DFT results

crystal, symmetry, system, functional, remark, smallest-magnitude principal value of the ⁶⁹Ga hyperfine tensor [MHz], middle principal value of A(⁶⁹Ga) by magnitude [MHz], principal value of A(⁶⁹Ga) with the greatest magnitude [MHz]
wurtzite GaN, P63mc, "Li on Ga's site, charge +1, spin 3/2, about Cs symmetry, nucleus: Ga with 4 N at 1.93 to 1.95 Å, 1.95 Å from the atom with the most spin, mean of 2 alike", HSE06, "a lower, rearranged state exists; the ground state is unsure; the isotropic part lacks core polarization", -37.4, -40.6, -41.3